1. Rb2B2Se7 in C2/c: r2SCAN+rVV10 mean Bader charge (Rb) 0.82 e, mean Bader charge (B) 0.87 e, mean Bader charge (Se) -0.48 e
2. Cs3VBr7 in P4/mbm: r2SCAN+U+rVV10 mean Bader charge (Cs) 0.86 e, mean Bader charge (V) 1.76 e, mean Bader charge (Br) -0.62 e
3. NH4SbO2 in P21/c, #14: r2SCAN+rVV10 mean Bader charge (N) -1.27 e, mean Bader charge (H) 0.50 e, mean Bader charge (Sb) 1.85 e, mean Bader charge (O) -1.30 e
4. PtMgAs in F-43m, #216: DFT (r2SCAN) mean Bader charge (Mg) 1.63 e, mean Bader charge (Pt) -1.39 e, mean Bader charge (As) -0.24 e